First-principles data

With r2SCAN+U and HSE06, we obtain for Ba3MnSn2O9 (space group P-3m1) a low-frequency dielectric constant of 22.2.

Calculations on tetragonal AlZn2AgO4 (space group I-42m, tetragonal) with r²SCAN yield a low-frequency dielectric constant of 8.9.

Calculations on tetragonal AmOCl (space group P4/nmm, tetragonal) with PBEsol+U yield a low-frequency dielectric constant of 16.9.

With r²SCAN, we obtain for trigonal Zn4MgO5 (space group P3m1, trigonal) a low-frequency dielectric constant of 8.3.

With r2SCAN+U and HSE06, we obtain for AgMoF6 (space group P-1) a low-frequency dielectric constant of 6.4.

With r²SCAN, we obtain for Ga4SnO7 (space group Pmn21) a low-frequency dielectric constant of 8.5.

With r²SCAN, we obtain for Ba4InNbO8 (space group Cmmm) a low-frequency dielectric constant of 25.9.

With r2SCAN+U and HSE06, we obtain for cubic MnK2F6 a low-frequency dielectric constant of 5.3.